Calculated properties

Compound & Space group & Case & Method & Remark & Result \\
\hline
PbCd3SeS3 & No. 8 & - & r2SCAN meta-GGA & - & density 5.330 g/cm³; mean distance to the nearest neighbour 2.593 Å; lattice constant a 8.381 Å; lattice constant b 8.779 Å; lattice constant c 7.120 Å; β of the conventional cell 121.1 ° \\
ZrV2CuN & No. 123 & on the lattice of ZrTi2CuN & PBEsol+DMFT & - & calculated band gap 0.00 eV \\
MgSc2Se4 & I-42m & - & r2SCAN+D3(BJ)-ATM & - & mean electron mass 1.31 electron masses \\
ordered CsK0.5Rb0.5Se0.5S0.5 & No. 24 & - & r2SCAN+rVV10+SOC & doubtful: it includes the strain energy of another functional's geometry & energy of mixing from Cs2KRbS2 and Cs2KRbSe2 in the P-4m2 structure 1.900 meV/atom \\
CdZn3Se3Te & P3m1 & +1.5% uniaxial strain along [11-20] & Stillinger-Weber (force field) & - & volume 25.4 Å³ per atom \\
In3Bi2 & P-3m1 & - & DFT (PBEsol) & - & density of states within about 0.2 eV of the Fermi level 0.377 states/eV per atom \\
Pd2CoAu & No. 123 & - & DFT (PBEsol) & - & elastic constant C12 126.3 GPa; elastic constant C13 171.3 GPa; elastic constant C33 244.9 GPa; elastic constant C44 86.57 GPa; largest spin moment on one atom 2.054 μB; Poisson's ratio (Hill average) 0.351 \\
Na3Ag3As2 & No. 166 & - & evGW0@PBEsol & - & calculated band gap 0.55 eV \\